Computed values

NbTi3 [I4/mmm]; LDA; E<sub>form</sub> 0.08 eV per atom
CsTlBr<sub>2</sub> [R-3m]; LDA; E<sub>form</sub> -1.49 eV per atom
AgH<sub>4</sub>MoNO<sub>4</sub> [I-4]; r²SCAN+D3(BJ); E<sub>form</sub> -1.00 eV per atom
BaSe3 [Cmcm]; rev-vdW-DF2; E<sub>form</sub> -1.01 eV per atom
Al<sub>2</sub>Ga<sub>2</sub>TeSe<sub>2</sub>S [Pm]; LDA; E<sub>form</sub> -0.64 eV per atom
CuBaF<sub>3</sub> [Pm-3m]; r²SCAN; E<sub>form</sub> -2.81 eV per atom
ordered Ta<sub>0.2</sub>Nb<sub>0.8</sub> [R-3m]; HSE06; E<sub>form</sub> 0.00 eV per atom
Ti<sub>2</sub>Mo<sub>2</sub>Pt [I4/mmm]; vdW-DF2 (remark: doubtful: it includes the strain energy of another functional's geometry); E<sub>form</sub> -0.46 eV per atom
zinc germanium arsenide [Pna2<sub>1</sub>]; rev-vdW-DF2 (remark: doubtful: it includes the strain energy of another functional's geometry); E<sub>form</sub> -0.11 eV per atom [lab value: ZnGeAs2 (I-42d): formation enthalpy = -73.2 kJ/mol, or -0.19 eV/atom]
AuSnAs [P3m1]; r²SCAN+rVV10; E<sub>form</sub> -0.02 eV per atom
LaYSe3 [Pnma]; r²SCAN+SOC (remark: doubtful: it includes the strain energy of another functional's geometry); E<sub>form</sub> -2.27 eV per atom
ordered YSi<sub>0.75</sub>Ge<sub>0.25</sub> [Cm]; LDA (remark: doubtful: it includes the strain energy of another functional's geometry); E<sub>form</sub> -0.93 eV per atom
Pt<sub>2</sub>AuCu<sub>5</sub> [I4/mmm]; PET-OMAD-S (machine-learned potential); E<sub>form</sub> -0.10 eV per atom
ordered MgTe<sub>0.25</sub>Se<sub>0.75</sub> [Pm-3m]; PET-OMat-S (machine-learned potential); E<sub>form</sub> -1.09 eV per atom
VMoSi<sub>4</sub>C<sub>6</sub> [P3m1]; r²SCAN; E<sub>form</sub> -0.04 eV per atom
RbKAu<sub>2</sub>C<sub>4</sub> [I4/mmm]; TM; E<sub>form</sub> 0.27 eV per atom
potassium bismuth tungstate [I-4]; r²SCAN; E<sub>form</sub> -2.15 eV per atom
Ga<sub>3</sub>InN<sub>3</sub>As [P3m1]; PBEsol; E<sub>form</sub> -0.29 eV per atom
ScNiCuAl [F-43m]; SCAN; E<sub>form</sub> -0.57 eV per atom
Al4BiAsSb2 [R3m]; r²SCAN; E<sub>form</sub> -0.25 eV per atom
Zn<sub>2</sub>CdHgSe<sub>4</sub> [I-42m]; PET-OMat-S (machine-learned potential); E<sub>form</sub> -0.54 eV per atom
LaPdGe<sub>2</sub>Sn [I4mm]; PET-OMat-S (machine-learned potential); E<sub>form</sub> -0.63 eV per atom
Ga<sub>7</sub>P<sub>4</sub>As<sub>3</sub> [R3m]; r²SCAN+SOC (remark: doubtful: it includes the strain energy of another functional's geometry); E<sub>form</sub> -0.49 eV per atom
cadmium orthosilicate [I-42d]; PBEsol+D3(BJ) (remark: doubtful: it includes the strain energy of another functional's geometry); E<sub>form</sub> -1.86 eV per atom
Ge3SSe5 [P3m1]; rVV10; E<sub>form</sub> -0.11 eV per atom
Pt<sub>2</sub>CoIn [P4/mmm]; r²SCAN; E<sub>form</sub> -0.28 eV per atom
gallium(III) telluride [P2<sub>1</sub>/m]; SevenNet-0 (machine-learned potential); E<sub>form</sub> -0.32 eV per atom [lab value: Ga2Te3 (α, F-43m): formation enthalpy = -239 kJ/mol]
AlSb<sub>2</sub>O<sub>4</sub>Br [P4/mmm]; HSE06; E<sub>form</sub> -1.54 eV per atom
AuCu5Al2 [I4/mmm]; HSE06 (remark: doubtful: it includes the strain energy of another functional's geometry); E<sub>form</sub> -0.20 eV per atom
Ni<sub>3</sub>Pb [P6<sub>3</sub>/mmc]; HSE06; E<sub>form</sub> 0.13 eV per atom
Zr<sub>2</sub>Cd<sub>3</sub> [P4/nmm]; LDA (remark: doubtful: it includes the strain energy of another functional's geometry); E<sub>form</sub> -0.14 eV per atom
ordered Sr<sub>0.5</sub>Ca<sub>0.5</sub>Se<sub>2</sub> [P2/c]; r²SCAN; E<sub>form</sub> -1.48 eV per atom